crystal & space group & method & calculated band gap [eV] \\
\hline
orthorhombic Zr$_{2}$ZnN & Cmcm & HISS & 0.0 \\